HSE06 gives the (001) face of V₂TaGe₆ (space group C222) (6.6-Å-thick slab) a net magnetic moment of 0.58 μB/atom.
PBEsol gives Fe5Co6Al (space group Immm) a net magnetic moment of 1.91 μB/atom.
WC gives the (100) face of Zn₂MnN₃ (space group Cmc2₁) (14.1-Å-thick slab) (remark: not the ground state) a net magnetic moment of 0.31 μB/atom.
r²SCAN gives a (010)-oriented slab of MnIr₂Te₆ (roughly 8 angstroms thick, using the ordered phase's crystallographic axes, outermost iridium atoms replaced by niobium) a net magnetic moment of 0.47 μB/atom.
PBEsol gives Pb₃CoGd (space group Fmm2) a net magnetic moment of 1.38 μB/atom.
HISS gives NiTi2O5 (space group Cmcm) a net magnetic moment of 0.25 μB/atom.
PBEsol predicts that the (110) face of AlMn₂Mo (space group P4/mmm) (8.3-Å-thick slab) has a net magnetic moment of 0.53 μB/atom.
BEEF-vdW predicts that the (110) face of Fe₃Ti₂Zr (space group P4/mmm) (4.2-Å-thick slab) (remark: doubtful) has a net magnetic moment of 0.32 μB/atom.
HSE06 gives TiCu2F8 (space group P-3m1) a net magnetic moment of 0.18 μB/atom.
PBEsol gives the (101̄0) face of Al₃FeLa₃Si₂ (space group P6̄2m) (6.1-Å-thick slab) a net magnetic moment of 0.14 μB/atom.
r²SCAN predicts that the (112̄0) face of MoWCr₂N₄ (space group P6̄m2) (5.6-Å-thick slab) (remark: doubtful) has a net magnetic moment of 0.75 μB/atom.
PBEsol gives the (001) face of V₄SiSe₈ (space group F4̄3m) (10.0-Å-thick slab) a net magnetic moment of 0.29 μB/atom.